Calculated properties

| Formula | Space group | Case | Theory | Remark | Conduction-band effective mass [m_e] |
|---|---|---|---|---|---|
| C₁₂H₉NOS₂ | P2₁/c, #14 | at 2 GPa | HSE06+D3 | - | 3.62 |
| C₁₀H₈I₂N₂Pt | C2/c, #15 | at 4 GPa | HSE06+D3(BJ) | doubtful | 2.36 |
| Ag4Zn2TiGeSe8 | C2 | - | r2SCAN | - | 0.22 |
| In₂Al₄As₃P₃ | P3m1, #156 | ε_biax = +1.5% in the (0001) plane, all other strains zero | r2SCAN | - | 0.36 |
| NiSnSe₃ | C2/m, #12 | - | r2SCAN+rVV10 | - | 0.43 |
| C18H4I4N4S4 | P-1 | at 4 GPa | LDA | doubtful | 0.77 |
| Sr2LuAsO6 | C2/m | - | HLE16 | - | 0.59 |
| chalcopyrite AgGaS₂ | - | ε_biax = +1.6% in the (100) plane, all other strains zero | SG4 | - | 0.14 |